Simulation summary

| Crystal | Space group | Case | experimental value | Functional | Remark | Result |
|---|---|---|---|---|---|---|
| rhombohedral AlCu | R-3m | point defect Ga_Al, 1-in-16 replacement | - | r2SCAN | - | density of electronic states g(E) within roughly 0.4 eV on either side of the Fermi level 0.295 states/eV per atom |
| orthorhombic CrSe4Ta | Pmn21 | - | - | rev-vdW-DF2 | - | mean atomic volume 21.8 Å^3/atom |
| In6SSe2Te3 | - | nanosheet | - | PBEsol | - | formation energy -0.36 eV/atom |
| trigonal ordered Cs0.5K0.5Br | P-3m1 | (11-20) face, 4.7 Å thick film | - | PET-OMat-S (machine-learned potential) | - | surface energy σ 0.13 J m⁻² |
| rhombohedral Cl2Li5N | R-3m | point defect Si_N, 1-in-4 replacement | - | PBEsol | - | ΔE_sub 3.53 eV |
| TiNi2AuZn2 | P4mm | (110) surface, 4.2 Å film | - | revPBE | - | workfunction 3.68 eV |
| AsPTe3 | - | neutral Te-on-P antisite in a sheet, 30-atom cell, from the pure elements | - | MACE-MPA-0 (machine-learned potential) | - | E_f 0.05 eV |
| hexagonal S2W | P63/mmc | nanosheet, number of layers: 2 | - | PET-OMAD-S+D3(BJ) (machine-learned potential) | - | energy of cleavage 0.95 J m⁻² |
| beta-Ag2Te | - | (010) face, 4.5 Å thick film | - | PBE | - | surface energy σ 0.21 J m⁻² |
| rhombohedral GaInO3 | R-3 | (0001) face, 18.6 Å thick film | bulk GaInO3 (β-Ga2O3 type, C2/m): band gap 3.3 eV (approximate) | HSE06@PBE | - | theoretical min. direct gap 3.471 eV |
| orthorhombic HfNTi | Cmmm | neutral point defect Ti_Hf, 24-site supercell | - | r2SCAN+SOC | - | density of electronic states g(E) within roughly 0.4 eV on either side of the Fermi level 0.447 states/eV per atom |
| tetragonal CuSi2Zr | P4/nmm | (100) face, 5.5 Å thick film | - | AM05 | - | workfunction 4.00 eV |
| α-N4Si3 | - | point defect Bi_Si (site 2 of 2), 1-in-12 replacement | - | PBE+D3(BJ) | doubtful | net spin magnetic moment per cell 0.500 μ_B; largest local magnetic moment (spin contribution) 0.078 μ_B |
| rhombohedral Bi2GeTe4 | R-3m | nanosheet, number of layers: 2 | - | rVV10 | - | ionisation energy 5.06 eV |
| tetragonal CoFeNi | I4mm | (100) face, 6.1 Å thick film | - | LDA | - | density of electronic states g(E) within roughly 0.2 eV on either side of the Fermi level 1.088 states/eV per atom; spin polarisation in the vicinity of the Fermi level -65.86 %; largest local magnetic moment (spin contribution) 2.960 μ_B |
| hexagonal La2O3 | P-3m1 | (10-11) surface, 8.9 Å film | bulk La2O3 (P-3m1): band gap 6.0 eV (indirect, approximate) | PBE+D3 | - | theoretical band gap 1.28 eV |
| L10 FeNi | - | (110) face, 7.0 Å thick film | - | PBEsol | - | density of electronic states g(E) within roughly 0.2 eV on either side of the Fermi level 1.064 states/eV per atom; spin polarisation in the vicinity of the Fermi level -66.59 %; largest local magnetic moment (spin contribution) 2.914 μ_B |
| monoclinic ordered W0.4Mo0.6 | C2/m | (100) face, 6.5 Å thick film | - | r2SCAN | - | workfunction 4.13 eV |
| WMoN | R3m | (11-20) surface, 5.7 Å film | - | r2SCAN | doubtful: it includes the strain energy of another functional's geometry | surface energy σ 2.92 J m⁻² |
| rhombohedral S2SeZn3 | R3 | - | - | GLLB-SC | - | theoretical band gap 3.18 eV |
| monoclinic CoGeNiSi | P21/m | - | - | PBEsol | - | minimum nearest-neighbour distance 2.270 Å |
| alpha-MoSi2 | I4/mmm | (001) face, 3.9 Å thick film | - | PBEsol | - | surface energy σ 2.58 J m⁻² |
| Zn4Te2SeS | P-42m | neutral Te-on-S antisite, 32-atom cell | - | PBEsol | - | average outward displacement of the defect's nearest neighbors 0.236 Å; maximum host-atom displacement 0.237 Å |
| rhombohedral AlO3Y | R-3c | (11-20) face, 8.0 Å thick film | - | CHGNet 0.3.0 (machine-learned potential) | - | surface energy σ 0.98 J m⁻² |